{"formula": "Mg2ZnMoO6", "sg": "R3, #146", "xc": "r²SCAN", "largest Pockels coefficient [pm/V]": 20.7, "largest n3r [pm/V]": 157, "largest n3r over the permittivity along the field [pm/V]": 9.06}
{"formula": "Ba2GeTe2S2", "sg": "P2_1/m, #11", "xc": "HSE", "electronic permittivity": 5.76, "refractive index": 2.40, "birefringence": 0.169, "reflectance below the gap": 0.170, "electronic polarisability [Å³ per formula unit]": 32.6}
{"formula": "CaMn(CO3)2", "sg": "R-3, #148", "xc": "r²SCAN+U and HSE06", "static dielectric constant": 8.7}
{"formula": "Pb2O(OH)I", "sg": "C2/m, #12", "case": "hole carriers", "xc": "HSE06 with spin–orbit coupling", "Seebeck coefficient at 300 K (doping 1e+18 per cm³) [μV/K]": 635, "Seebeck coefficient at 300 K (doping 1e+19 per cm³) [μV/K]": 436, "Seebeck coefficient at 300 K (doping 1e+20 per cm³) [μV/K]": 240, "Seebeck coefficient at 300 K (doping 1e+21 per cm³) [μV/K]": 71}